Calculated properties

compound	system	functional	remark	result
clean rutile TiO₂ (110) surface	ordered monolayer of the sulfonic acid C4H10O3S (R-SO3H → RSO3* + H*, R = butyl, H* on a surface anion), 3.49 molecules per nm², 2 per cell	BEEF-vdW on rev-vdW-DF2 geometries	not checked against measurements; sensitive to the slab's thickness	SAM formation energy per molecule vs the unfunctionalized surface and gas-phase precursor (negative if exothermic) -1.62 eV
unfunctionalized TiC(100)	ordered monolayer of the carboxylic acid C7H6O2 (R-COOH → RCOO* + ½ H2, R = phenyl), 3.06 molecules per nm², 2 per cell	rev-vdW-DF2	not checked against measurements	SAM formation energy per molecule vs the unfunctionalized surface and gas-phase precursor (negative if exothermic) -1.25 eV; area-normalized reaction energy with respect to the uncoated substrate and the vapor (negative values favorable) -3.8 eV/nm²; work function Φ of the uncoated substrate 4.69 eV
bare WC(0001), ending in W	ordered monolayer of the carboxylic acid C13H26O2 (R-COOH → RCOO* + ½ H2, R = dodecyl), 3.9 molecules per nm², 2 per cell	BEEF-vdW on rev-vdW-DF2 geometries	not checked against measurements; a carboxylate has bent over, and binds through its carbon too	SAM formation energy per molecule vs the unfunctionalized surface and gas-phase precursor (negative if exothermic) -2.19 eV
hydroxylated wurtzite ZnO(0001), with 5.6 bridging OH per nm²	ordered monolayer of the aminosilane C10H17NSi (O-H* + R-SiMe2(NMe2) → O-SiMe2R* + HNMe2, R = phenyl), 2.22 molecules per nm², 2 per cell	BEEF-vdW on rev-vdW-DF2 geometries	not checked against measurements; the polar slab has an unscreened field	SAM formation energy per molecule vs the unfunctionalized surface and gas-phase precursor (negative if exothermic) -0.99 eV
Ge(111) with every atop Ge site capped by one H atom	ordered monolayer of the alkyne C14H26 (Ge-H* + R-C≡CH → Ge-CH=CHR*, R = dodecyl), 4.81 molecules per nm², 2 per cell	optB88-vdW on rev-vdW-DF2 geometries	not checked against measurements	SAM formation energy per molecule vs the unfunctionalized surface and gas-phase precursor (negative if exothermic) -3.35 eV
adsorbate-free Ru(0001) surface	ordered monolayer of the carboxylic acid C19H38O2 (R-COOH → RCOO* + ½ H2, R = octadecyl), 4.54 molecules per nm², 2 per cell	rev-vdW-DF2	not checked against measurements	SAM formation energy per molecule vs the unfunctionalized surface and gas-phase precursor (negative if exothermic) -2.78 eV; area-normalized reaction energy with respect to the uncoated substrate and the vapor (negative values favorable) -12.6 eV/nm²; work function Φ of the uncoated substrate 5.34 eV
hydroxylated monoclinic-phase HfO₂ (001), bridging OH density 7.6 per nm²	ordered monolayer of the aminosilane C16H37NSi (O-H* + R-SiMe2(NMe2) → O-SiMe2R* + HNMe2, R = dodecyl), 2.53 molecules per nm², 2 per cell	rev-vdW-DF2	not checked against measurements	SAM formation energy per molecule vs the unfunctionalized surface and gas-phase precursor (negative if exothermic) -1.57 eV; area-normalized reaction energy with respect to the uncoated substrate and the vapor (negative values favorable) -4.0 eV/nm²
adsorbate-free Pt(111) surface	ordered monolayer of the sulfonic acid C4H10O3S (R-SO3H → RSO3* + ½ H2, R = butyl), 5 molecules per nm², 1 per cell	BEEF-vdW on rev-vdW-DF2 geometries	not checked against measurements; includes a rearrangement of the surface	SAM formation energy per molecule vs the unfunctionalized surface and gas-phase precursor (negative if exothermic) -0.17 eV